DFT results

Crystal & Case & Functional & Remark & Shortest H–Si bond length between adsorbate and surface [Å] \\
\hline
atom of hydrogen bound to the silicon-terminated (110) face of Mo$_3$Si already covered with 17.0 oxygen atoms per square nanometer & simulation cell of 1.35 nm² in the surface plane & rev-vdW-DF2 & the surface itself rearranges; the layer rearranges into a lower form than its reference; the layer has a lower arrangement that the search missed; the search may have missed a lower arrangement of the layer; may include a further rebuilding of the surface & 1.47 \\
atomic H on mixed-terminated (Ni/Si) NiSi(111) precovered with 8.6 CO species per nm² & simulation cell of 1.16 nm² in the surface plane & rev-vdW-DF2 & the surface itself rearranges & 1.50 \\